nickel monosilicide in No. 62, freestanding 1.11 nm (001) film, 16 atomic layers, both faces Si-terminated and cut 0.59 Å above the next Ni layer, with 5.9 Cl atoms/nm² adsorbed in an ordered layer on the top face
functional: r²SCAN
density of states at the Fermi level (per atom of the conductor): 0.379 states/(eV atom)